Computed values

cubic yttrium oxide, Ni atom occupying an Y lattice site, charge 0, spin 1/2, on the Y site with 6 O at a mean 2.28 Å, about Ci symmetry, nucleus: Y with 6 O at 2.23 to 2.34 Å, 3.96 Å from the atom with the most spin, mean of 2 alike by r2SCAN on HSE06 geometries (remark: hardly checked against measurements for such a metal; the isotropic part lacks core polarization) -> ⁸⁹Y isotropic hyperfine coupling constant 0.65 MHz, anisotropic ⁸⁹Y hyperfine parameter b (A∥ = a + 2b) 0.27 MHz
monoclinic hafnium oxide, Y-Cu pair (Y_{Hf}–Cuᵢ), charge +1, spin 1/2, about C1 symmetry, nucleus: Y with 7 O at 2.16 to 2.34 Å, part of the defect, 3.0 Å from the atom with the most spin by HSE06 hybrid DFT (remark: hardly checked against measurements for such a metal; the isotropic part lacks core polarization) -> ⁸⁹Y isotropic hyperfine coupling constant 1.11 MHz, anisotropic ⁸⁹Y hyperfine parameter b (A∥ = a + 2b) 0.05 MHz